## gas-phase ion-pair formation e⁻ + Ti(NH2)(NMe2) → Ti(NH2)⁺ + NMe2⁻ + e⁻
CCSD(T)//ωB97X-D3(BJ) results
remark: not checked against measurements; a structure keeps a stray imaginary mode
Eth (thermochemical, 0 K): 9.58 eV

## the gas-phase reaction GaPh3 → GaPh2 + Ph
PBE0-D3(BJ) results
r(Ga-C), leaving ligand, reactant geometry: 1.947 Å
total Wiberg-Mayer bond index to the leaving ligand: 0.88
reciprocal of the compliance constant of the bond that breaks: 244 N/m
Bader fragment charge of the leaving ligand before dissociation: -0.45 e
electronic dissociation energy to unrelaxed fragments: 383 kJ mol⁻¹

## polar orthorhombic (Pca21) ZrO2 with Sn on 6.25% of the cation sites, stress-free, one quasi-random Zr30Sn2O64 cell
r2SCAN+rVV10 results
volume per cation: 33.90 Å^3
mean polar displacement of the anions from their fluorite sites: 0.280 Å

## Al3Nb (I4/mmm), Nb-on-Al antisite, Al site (2b) in the TiAl3-type structure
LAK + defect scattering theory results
remark: not checked against measurements; only the initial slope, as a whole at.% may add far less; may not be converged with the cell's size
isotropic average of the dilute-limit defect resistivity per at.%: 122 μΩ cm per at.%

## a-InGaZnO4, O atom (neighbours Zn at 1.91 Å (which has 4 O), Zn at 2.06 Å (5 O), In at 2.15 Å (5 O), In at 2.35 Å (6 O); 1.79 Å from the defect) at an O vacancy (charge +2; the missing O was bonded to 1 In, 1 Ga and 1 Zn; nearest metals In at 2.1 Å, Ga at 2.3 Å, Zn at 2.4 Å, In at 3.0 Å and In at 3.4 Å)
r2SCAN with half a core hole results
remark: such values missed their lab check; a learned potential made the glass
O K-edge XANES onset shift (same atom, with defect minus without): -0.25 eV
centre-of-gravity shift of the O K-edge absorption spectrum with respect to the same atom in the defect-free cell: -0.36 eV

## AlRh (Pm-3m), free-standing (110) nanofilm (thickness 1.05 nm), 5 atomic layers thick, top surface covered by an ordered chlorine overlayer at 8 atoms nm⁻²
PBEsol on rescaled r2SCAN geometries results
DOS at EF per conductor atom: 0.301 states/(eV atom)

## O2 adsorbed on amorphous HfO2 with 6.7 OH per nm², coverage 0.84 per nm², intact
RPBE-D3//r2SCAN+rVV10 results
remark: not checked against measurements; one small patch, and a learned potential made the glass
adsorption energy (negative if bound): -0.16 eV

## clean Si-Co-Si trilayer-terminated CoSi2(111), surface Si atom (bonded to 3 Co and 3 Si, and to F of the adsorbate; 0.1 Å below the adsorbate-free surface's top heavy atom; one of 2 alike) beside reacted SF4 (split into FS (on Co and Si) and 3 × F (on Si)), adsorbed at a surface density of 0.91 × 10¹⁴ per cm²
r2SCAN ΔSCF on r2SCAN+rVV10 geometries results
remark: its lab check passed, but had no case like this; other products may be lower
Si 2p3/2 XPS peak position on a Fermi-referenced binding-energy scale calibrated with one measured line: 99.94 eV
Si 2p3/2 BE shift from the substrate signal: 0.55 eV
initial-state contribution to the substrate-referenced silicon 2p3/2 binding-energy shift: 0.38 eV
screening component of the substrate-referenced silicon 2p3/2 binding-energy shift: 0.17 eV